When Al substituting for Zn (site 1 of 2) in Sr2Zn2As3 in C2/m (1 in 12) is calculated with r²SCAN+D4, the substitutional energy is 0.17 eV. When a neutral copper-on-phosphorus antisite defect in CuPSr in P-6m2 (24-atom supercell, elemental reference states) is calculated with DFT (PBEsol), the E_form is 3.09 eV. When the (110) surface of Ti2NbSb in P4/mmm (7.3 Å film) is calculated with hybrid DFT (HSE06), the density of states N(E) averaged over approximately EF ± 0.2 eV is 0.876 states/eV per atom. We ran DFT (PBEsol) on the Ni5Pt3 (110) surface in P4/mmm (thickness t = 7.5 Å) and found that its net magnetization is 0.52 μB/atom.